{"formula": "titanium-doped Hf₀.₅Zr₀.₅O₂, monoclinic P21/c polymorph, 6.25% cation-site doping", "case": "polar-phase (001) in-plane lattice, ε_∥ = -2%, this phase in its lowest-energy epitaxial orientation, single quasirandom Hf₁₅Zr₁₅Ti₂O₆₄ supercell", "xc": "r2SCAN", "remark": "not checked against measurements", "calculated band gap (counting any defect levels) [eV]": 3.52}
{"formula": "polar orthorhombic (Pca21) ZrO₂ with Lu on 6.25% of the cation sites and Nb on 6.25% of the cation sites", "case": "zero stress, one Zr₂₈Lu₂Nb₂O₆₄ special quasirandom structure (SQS)", "xc": "HSE06 on r2SCAN+rVV10 geometries", "remark": "not checked against measurements", "calculated band gap (counting any defect levels) [eV]": 4.69}
{"formula": "polar o-phase HfO₂ with Si replacing 6.25% of the cations plane by plane, in adjacent cation planes normal to its b axis", "case": "mechanically free, Hf₃₀Si₂O₆₄ cell, homogeneous polarization reversal along the pathway through the tetragonal polymorph", "xc": "HSE06 on r2SCAN+rVV10 geometries", "calculated band gap (at the transition state) [eV]": 6.17}
{"formula": "monoclinic (P21/c) HfO2 with Y on 6.25% of the cation sites and Nb on 6.25% of the cation sites", "case": "clamped to the polar phase's (001) plane at +2% biaxial strain, in its own lowest orientation, one quasi-random Hf28Y2Nb2O64 cell", "xc": "HSE06 on r2SCAN+rVV10 geometries", "remark": "not checked against measurements", "calculated band gap (counting any defect levels) [eV]": 4.50}
{"formula": "layered hexagonal phase of AlN containing zinc at 6.25% and tungsten at 2.08% of the cation sites, constrained to stay flat", "case": "zero stress, one Al₄₄Zn₃WN₄₈ special quasirandom structure (SQS)", "xc": "r2SCAN+rVV10", "remark": "the same calculation in HSE06 missed its lab check", "calculated band gap (counting any defect levels) [eV]": 1.31}
{"formula": "wurtzite ZnO with Be on 33.3% of the cation sites", "case": "stress-free, one quasi-random Zn32Be16O48 cell", "xc": "HSE06 on r2SCAN+rVV10 geometries", "remark": "this method missed its lab check", "calculated band gap (counting any defect levels) [eV]": 3.70}
{"formula": "anatase TiO2 with 1 Be for Ti and 2 F for O in 16 formula units", "case": "lowest arrangement found, stress-free, space group P1", "xc": "HSE06 on r2SCAN+rVV10 geometries", "remark": "not checked against measurements", "calculated band gap [eV]": 3.68}
{"formula": "50 cat.% Zr-doped tetragonal HfO₂ (P42/nmc), dopants filling adjacent cation planes in turn normal to the polar-phase b axis", "case": "no external stress, supercell composition Hf₁₆Zr₁₆O₆₄", "xc": "LDA", "calculated band gap (counting any defect levels) [eV]": 4.15}
{"formula": "α-PbO₂-type TiO₂ supercell of 8 formula units with 1 Ti replaced by Gd and another 1 by Ta", "case": "energetically preferred among sampled configurations, mechanically free, P1 structure", "xc": "HSE06 on r2SCAN+rVV10 geometries", "remark": "not checked against measurements; the α-PbO2-type cell is partly reconstructed; the α-PbO2-type cell's phonons weren't tested; 4f levels left out", "calculated band gap [eV]": 4.33}
{"formula": "monoclinic Hf₀.₅Zr₀.₅O₂, space group P21/c, doped with manganese (3.12% of cation sites) and containing 1.56% compensating oxygen vacancies", "case": "zero stress, one Zr₁₆Hf₁₅MnO₆₃ special quasirandom structure (SQS)", "xc": "HSE06", "remark": "not checked against measurements", "calculated band gap (counting any defect levels) [eV]": 4.09}
{"formula": "rock salt GaN with Zn on 8.33% of the cation sites and Ti on 8.33% of the cation sites", "case": "stress-free, one quasi-random Ga40Zn4Ti4N48 cell", "xc": "HSE06 on r2SCAN+rVV10 geometries", "remark": "this method missed its lab check", "calculated band gap (counting any defect levels) [eV]": 2.30}
{"formula": "Sn-doped polar orthorhombic Hf₀.₅Zr₀.₅O₂ (Pca2₁) with Sn on 6.25% of cation sites", "case": "(001) film, -2% biaxial strain, one Hf₁₅Zr₁₅Sn₂O₆₄ SQS", "xc": "r2SCAN+rVV10", "remark": "not checked against measurements", "calculated band gap (counting any defect levels) [eV]": 4.42}